Calculated properties

Crystal, Space group, System, Theory, Remark, Formation energy [eV]
NiTeO2, P1, "neutral Ni vacancy (site 4 of 4), 32-atom cell, from the pure elements", rMS-RPBEl, doubtful: it includes the strain energy of another functional's geometry, 0.42
In₂GaP₃, "P2₁, monoclinic", "neutral P interstitial, 24-atom cell, chemical potentials of the pure elements", PBEsol+D3(BJ), doubtful: it includes the strain energy of another functional's geometry, 2.81